When a surface Pt atom (bonded to 9 Pt, and to Si of the adsorbate; 0.2 Å above the adsorbate-free surface's top heavy atom) beside reacted SiMe3(NHSiMe3) (split into C5H16NSi2 (on Pt) and CH3 (on Pt)) on bare Pt(111) surface (θ = 0.94 nm⁻²) is calculated with PBEsol ΔSCF on r2SCAN+rVV10 geometries (remark: its lab check passed, but had no case like this; other products may be lower), the Pt 4f7/2 BE (vs. EF, one-point calibration to experiment) is 71.37 eV and the Pt 4f7/2 core-level shift with respect to the substrate line is 0.31 eV.